Ru2Fe4CoNi5 (I4mm) by DFT (PBEsol) → density of states within about 0.4 eV of the Fermi level 1.037 states/eV per atom, spin polarisation near the Fermi level -18.07 %, largest spin moment on one atom 2.637 μB
CoAl (P213), substitutional Si impurity at the Al site, 6.25% Si doping by r2SCAN meta-GGA → density of states within about 0.4 eV of the Fermi level 0.730 states/eV per atom
Ti4Mo4C5 (Cm), neutral C vacancy (site 1 of 4), periodic cell with 26 atoms by r2SCAN meta-GGA → density of states within about 0.4 eV of the Fermi level 0.588 states/eV per atom
Pt3PdSi4 (Pm) by r2SCAN meta-GGA → density of states within about 0.4 eV of the Fermi level 0.227 states/eV per atom
LaCo2C2 (I4/mmm), neutral C vacancy, periodic cell with 25 atoms by r2SCAN meta-GGA → density of states within about 0.4 eV of the Fermi level 0.439 states/eV per atom
TaWMo2 (Cmm2), substitutional Ti impurity at the Ta site, 11.1% Ti doping by DFT (PBE) → density of states within about 0.4 eV of the Fermi level 0.545 states/eV per atom
W2C (P-31m) by DFT-LDA → density of states within about 0.4 eV of the Fermi level 0.564 states/eV per atom
ZrN (P63/mmc), substitutional Ti impurity at the Zr site, 1 in every 18 substituted by optB88-vdW → density of states within about 0.4 eV of the Fermi level 0.288 states/eV per atom